DFT results

bare AlN(10-10) surface, surface Al atom (bonded to 3 N, and to Cl of the adsorbate; level with the adsorbate-free surface's top heavy atom) beside intact adsorbed SiHCl3, θ = 1.08 nm⁻² by r2SCAN ΔSCF on r2SCAN+rVV10 geometries (remark: its lab check passed, but had no case like this; partly dissociated, with a bond stretched by over 18%; at best metastable, as a reacted form is lower) => core-level Al 2p3/2 binding-energy shift (relative to the substrate's own line) 0.49 eV, initial-state part of the Al 2p3/2 shift (relative to the substrate's own line) 0.36 eV, final-state (screening) part of the Al 2p3/2 shift (relative to the substrate's own line) 0.13 eV
bare amorphous Al2O3, surface Al atom (bonded to 5 O, and to F of the adsorbate; 0.9 Å below the adsorbate-free surface's top heavy atom) beside reacted WF6 (split into F5W (on Al and O) and F (on Al)), coverage 0.90 per nm² by HSE06 ΔSCF on r2SCAN+rVV10 geometries (remark: its lab check passed, but had no case like this; one small patch, and a learned potential made the glass; other products may be lower) => core-level Al 2p3/2 binding-energy shift (relative to the substrate's own line) 0.87 eV